First-principles data

| Crystal | Symmetry | Case | Theory | Cell volume per atom [Å³ per atom] |
|---|---|---|---|---|
| In2AsSb | P-4m2 | under biaxial strain of -0.75% in the (100) plane | r2SCAN meta-GGA | 31.5 |
| GeSi14C | P3m1 | uniaxial strain ε = -0.8% along [11-20] | PET-OMat-S (machine-learned potential) | 19.2 |